Computed values

DFT (PBEsol) predicts that Sc₂YZr (R3̄m) has a D_calc of 4.54 g/cm³, an energy relative to competing phases of 73 meV per atom and a density of states at the Fermi level of 1.71 per eV per atom. r2SCAN meta-GGA predicts that N₂SSc₃ (P6₃/mmc) has a compression modulus of 166 GPa. r2SCAN+D4 gives Au₄HPt (P3̄m1) a mean atomic volume of 14.8 Å³/atom. HSE06 hybrid DFT predicts that GeMg₂O₄ (I4̄2d) has a calculated smallest direct gap of 5.16 eV. As measured, GeMg2O4 (spinel, Fd-3m) has an optical gap of 5.1 eV (film, spectroscopic ellipsometry). HSE06 hybrid DFT predicts that CdAlGe3Si3AsS (R3m) has a calculated E_gap of 1.12 eV. r2SCAN with independent particles and HSE06's gap, where absorption reaches 1 per μm predicts that monoclinic MoO₄Zn (remark: by direct transitions alone, 0.09 eV above the indirect gap) has an optical absorption edge taken at α = 1 μm⁻¹ of 3.84 eV. r2SCAN meta-GGA predicts that C₇Cr₉N₂ (Amm2) has a ΔHf of -0.09 eV atom⁻¹. HSE06 hybrid DFT predicts that S₆ScTa₃ (P6₃/mcm) has a mean atomic volume of 18.6 Å³/atom.